{"compound": "hawleyite (cadmium sulfide)", "system": "Cu_Cd", "method": "r2SCAN with HSE06 band edges + a polaron self-interaction correction", "remark": "less sure for a partly filled d or f shell; this method missed its lab check", "transition level above valence band (0/-1) [eV]": 1.45, "transition level below conduction band (0/-1) [eV]": 0.66, "experiment": "CdS (P63mc): defect level above the valence band = 1 eV (for Cu, acceptor, on Cd site), defect level above the valence band = 1 eV (for Cu, acceptor)"}